Simulation summary

LAK predicts that monoclinic Ca3In3S3ICl2 in Cm (remark: doubtful: it includes the strain energy of another functional's geometry) has an energy of mixing ΔE_mix (reference states: CaInSCl and CaInSI, both in space group R3m) of 0.873 meV atom⁻¹.